Computed values

Formula	Space group	Case	Functional	Remark	¹⁷O isotropic hyperfine coupling constant [MHz]	Axial component of the ¹⁷O hyperfine tensor, (A∥ − A$_{iso}$)/2 [MHz]	eQV_zz/h at the ¹⁷O nucleus [MHz]	Voronoi atomic spin population ρ [electrons]
alpha-quartz SiO2	P3221	Ga on Si's site, charge 0, spin 1/2, about C1 symmetry, nucleus: O with 2 Si at 1.59 to 1.63 Å, 2.54 Å from the atom with the most spin	PBEsol on HSE06 geometries	HSE06, which gave the structure, may spread the hole too far	-1.40	-15.4	-4.77	0.093